DFT results

Formula	Symmetry	Method	Result
TiNbSi2As2	P4mm	r2SCAN	NN Si–Si separation 2.46 Å; dNN(Ti–As) 2.65 Å; dNN(Nb–As) 2.69 Å; dNN(Nb–Si) 2.69 Å
K3Cm(PO4)2	P21/m	r2SCAN	dNN(P–O) 1.52 Å; minimum Cm–O interatomic distance 2.33 Å; dNN(K–O) 2.64 Å